DFT results

Formula, Case, Method, Remark, Energy of the molecule beside the bond before it reacts (relative to the free gas and the empty glass) [eV]
"hydrogenated amorphous silicon carbonitride (a-SiCN:H, 39 at.% H, Si₃₆N₂₂C₂₈H₅₄ cell)", "reaction Si-CH3 + H2S → Si-SH + CH4 of one molecule with one Si-CH3 bond, for one 1.87 Å Si–C bond selected for low transition-state energy, attacked Si coordinated by 1 N and 3 C, leaving C by 3 H and 1 Si, at 111°, 111° and 112° to the breaking bond", r2SCAN on r2SCAN+rVV10 geometries, not checked against measurements; the glass is a bond-switching model, 0.02